Computed values

amorphous InGaZnO4, reaction Zn-O + HBr → Zn-Br + H-O of one molecule with one Zn-O bond, at one 1.97 Å bond picked as typical, with the attacked Zn bonded to 4 O, and the leaving O to 1 Zn, 1 Ga and 2 In at angles of 104°, 106° and 112° to the bond, in the product
functional: r2SCAN+rVV10
remark: a learned potential made the glass; other bonds change too; the molecule falls apart with no barrier
Bader charge of the attacked Zn: 1.25 e
Bader charge of the leaving O: -1.33 e
Bader charge of the molecule's Br: -0.56 e
Bader charge of the transferred H: 0.64 e

ZnSnO3 with an amorphous structure, reaction Zn-O + NH3 → Zn-NH2 + H-O of one molecule with one Zn-O bond, single 2.01 Å bond chosen for a low TS, attacked Zn in ZnO_4 coordination, leaving O in OSn_2Zn_1 coordination with angles of 98° and 132° to the bond, in the product
functional: r2SCAN+rVV10
remark: a learned potential made the glass; other bonds change too
Bader charge of the attacked Zn: 1.29 e
Bader charge of the leaving O: -1.30 e
Bader charge of the molecule's N: -1.33 e
Bader charge of the transferred H: 0.63 e